First-principles data

Au3Cu3Pt2 in #71
functional: r2SCAN meta-GGA
permittivity at 633 nm (ε1): -11
permittivity at 633 nm (ε2): 17

Sr3Ca4Ag4 in Immm
functional: r2SCAN meta-GGA
plasma frequency: 3.35 eV
rms Fermi velocity: 4.38 ×10⁵ m/s
resistivity times mean free path: 21.0 ×10⁻¹⁶ Ω m²
lowest plasma frequency: 3.30 eV
highest plasma frequency: 3.40 eV
resistivity times mean free path along best axis: 20.5 ×10⁻¹⁶ Ω m²

Zn9AgIr2 in #123
functional: r2SCAN meta-GGA
interband ε2 (3 eV): 11
interband ε2 (5 eV): 7.2

YFe3Co2 in P6/mmm
functional: r2SCAN meta-GGA
nearest neighbours (Fe–Co): 2.45 Å
nearest neighbours (Y–Co): 2.92 Å